Simulation summary

We ran PBE0-D3(BJ)//ωB97X-D3(BJ) on gaseous MoCl2(PMe3)2 (name: dichlorobis(trimethylphosphine)molybdenum) (remark: a ground state's spin is unsure) and found that its relative electronic energy of the triplet (quintet = 0) is 0.03 eV.

When a zirconium atom occupying a tin lattice site in rutile tin dioxide (neutral charge state) is calculated with r2SCAN + T-matrix (remark: not checked against measurements), the resonant frequency of phonon–defect scattering is 2.8 THz.

We ran r2SCAN+rVV10 on an inhibitor layer of trimethoxy(phenyl)silane (bound by SiPh(OMe)3 → SiC8H11O2* + CH3O*) on clean TiN(100) (0.6 molecules per nm² in a 1.78 nm² surface cell) and found that its work function Φ is 2.43 eV.

When GaN (gallium nitride) [P63mc] (hexagonal wurtzite, hydrostatic pressure held at 4 GPa, stretched along [0001], other stresses kept at their hydrostatic values, stress and strain zeroed after pressurization) is calculated with GGA-PBEsol, the true axial stress σt under 15% tensile strain is 38.6 GPa, the true axial stress σt under 16.2% tensile strain is 38.3 GPa and the true axial stress σt under 17.5% tensile strain is 37.1 GPa.